First-principles data

Compound  Case  Functional  Remark  Thermodynamic energy threshold E_thr at 0 K [eV]
gas-phase dissociative ionization e⁻ + Mo(CO)(CNMe) → Mo(CO)⁺ + CNMe + 2 e⁻  CNMe: methyl isocyanide  B2GP-PLYP-D3(BJ)//ωB97X-D3(BJ)  not checked against measurements; a ground state's spin is unsure  8.34
gas-phase dissociative ionization e⁻ + Al(C5Me5)Me2 → Al(C5Me5)Me + CH3⁺ + 2 e⁻  -  r²SCAN-D4//ωB97X-D3(BJ)  not checked against measurements  13.15
gas-phase ion-pair formation e⁻ + SnMe3(vinyl) → SnMe2(vinyl)⁺ + CH3⁻ + e⁻  -  B2GP-PLYP-D3(BJ)//ωB97X-D3(BJ)  not checked against measurements  9.17
the gas-phase dissociative ionization e⁻ + TaF5(SMe2) → TaF4(SMe2) + F⁺ + 2 e⁻  -  ωB97M-V//ωB97X-D3(BJ)  not checked against measurements  23.61
gas-phase dissociative electron attachment e⁻ + Ta(SiMe3)F4 → TaF4 + SiMe3⁻  -  ωB97M-V//ωB97X-D3(BJ)  not checked against measurements  1.64
gas-phase ion-pair formation e⁻ + InH(OMe) → InH⁺ + OCH3⁻ + e⁻  -  r²SCAN-D4//ωB97X-D3(BJ)  not checked against measurements  8.36
gas-phase dissociative ionization e⁻ + Ir(acac) → Ir + acac⁺ (rearranged) + 2 e⁻  acac: acetylacetonato  ωB97M-V//ωB97X-D3(BJ)  not checked against measurements; includes a large, rough spin-orbit shift  11.38
reaction Sb(NH₂)₃(g) + e⁻ → Sb(NH₂)₂(g) + NH₂⁺(g) + 2e⁻  -  CCSD(T)//ωB97X-D3(BJ)  not checked against measurements  14.08